Task: estimate the r²SCAN (our DFT code, four layers) result for O* on strained Sc(0001) (ε = +3%).
Answer: adsorption energy of oxygen at a coverage of 1/4 ML -6.93 eV

Q: What does kinetic Monte Carlo on the mean of r²SCAN and BEEF-vdW give for chemisorbed O on 1 ML Rh/Ru(0001) after dosing 100 L of O2 at 300 K?
A: The O adatom coverage is 0.34 ML.

Q: What does PET-MAD (a learned potential, grain ang: 20, relaxed ang: 12) give for the (21-30) grain boundary of ruthenium?
A: The GB energy is 1.493 J m-2 and the grain boundary excess volume is 0.226 angstrom.

Task: estimate the HSE06 (VASP, on relaxed structures, arrangements: 3) result for O migration along O–Si⁴⁺–O in amorphous SiO2 (model E, site 1, ∠Si–O–Si = 112° and 160°).
Answer: energy difference for the hop (final minus initial) -0.260 eV

Q: What does DFT-r2SCAN give for a Σ3(112) grain boundary in Mo with C in hole 1?
A: The ΔE_seg per defect is -1.54 eV, the GB energy is -1.35 J m-2, the grain boundary excess volume is 0.482 angstrom and the specific GB resistivity γ is 1.048 fΩ m².

Q: What does r²SCAN (VASP, on a learned potential's structure) give for the Si⁰ → Si²⁺ → O hop of S in Si(001)/SiO2 interface model B (entry 58, d_Si-Si = 2.36 Å, θ_Si-O-Si = 157°, strain ε = -1.5%)?
A: The migration energy is 3.54 eV.

Q: What does HSE06+SOC give for a substitutional aluminum dopant at the a-Ti0.50(Si,Ge)0.50-on-Si0.5Ge0.5 contact (wide sample 3, atomic layer 3, Si site 1, neighbouring atoms: 1 Ge and 3 Si)?
A: The dopant segregation energy referenced to the bulk is -0.38 eV and the change in electron Schottky barrier height is 0.189 eV.

Task: estimate the DFT-HSE06 result for Si(001)/SiO2 interfacial As hop (path Si⁰-Si³⁺-O, model B, entry #5, r(Si-Si) = 2.34 Å, θ(Si-O-Si) = 137°, strain +0.4%).
Answer: energy difference for the hop (final minus initial) 1.92 eV

Task: estimate the HSE06+SOC result for In-doped a-Ti0.50Si0.50/Si contact sample 23 (dopant on Si site 1, layer 1, coordination: 1 Ti + 4 Si).
Answer: dopant segregation energy referenced to the bulk -1.33 eV and change in electron Schottky barrier height -0.055 eV

Task: estimate the a tunnelling model on HSE06+SOC result for sample 26 of the contact of amorphous Ti0.50Si0.50 on silicon with Si replaced by B at plane 4, site 1 (4 Si neighbours).
Answer: decimal logarithm of the specific contact resistivity in ohm cm² -9.03

Task: estimate the kinetic Monte Carlo on the mean of r²SCAN and BEEF-vdW result for chemisorbed O on 1 ML Pd/Ru(0001) after dosing 10 L of O2 at 450 K.
Answer: O adatom coverage 0.00 ML

Q: What does DFT-r2SCAN give for the S_Si defect coordinated to 3 Ge and 1 Si at site 2 in plane 4 of Si0.5Ge0.5/a-Ti0.33(Si,Ge)0.67 junction sample 4?
A: The dopant-induced volume change is 8.02 Å^3, the energy change remaining after removal of the dopant is 0.00060 eV and the absolute residual volume change after dopant removal is 0.14 Å^3.